Calculated properties

r2SCAN predicts that MnPtCuAl in F-43m, #216 (↑↑↓↓) (remark: doubtful) has an energy relative to the ferromagnetically initialized state of 65.09 meV per Mn atom.
r2SCAN predicts that MnPd5Bi in P4/mmm (spins up-up-down) (remark: doubtful) has an energy relative to the ferromagnetically initialized state of 32.09 meV per Mn atom.